Compound; Space group; System; Method; Result
ZnNaCsS2; C2/c; -3% uniaxial strain along [100]; SCAN+rVV10; theoretical band gap 2.97 eV
CaBiSe2F; P4/nmm; -; r2SCAN; theoretical band gap 0.89 eV
NbMo; R-3m; -; r2SCAN; energy of formation 0.27 eV/atom
PdAuSc; P4/mmm; -; PET-OMAD-S (machine-learned potential); lowest optical phonon at the zone centre (negative if imaginary) 70.94 cm⁻¹
AlTi2BaO6; Cm; +2% uniaxial strain along [001], other dimensions held; HSE06; largest spin moment on one atom 0.884 μB
Li7Rh; Fm-3m; +1.12% shear strain between [001] and [110]; PET-MAD-S 1.6 (machine-learned potential); "energy relative to the unstrained cell 0.076 meV/atom; shear stress 0.152 GPa"
SnFeRuZr; F-43m; on the lattice of ZrRuFeGe; r2SCAN; net moment 0.00 μB/atom
NbSn2Se6; C2/m; at 0.5 GPa; r2SCAN+D3(BJ); "lattice constant a 13.78 Å; lattice constant b 3.691 Å; lattice constant c 9.057 Å; density 5.948 g/cm³; mean distance to the nearest neighbour 2.636 Å; shortest distance from Nb to its first shell of neighbours 2.593 Å"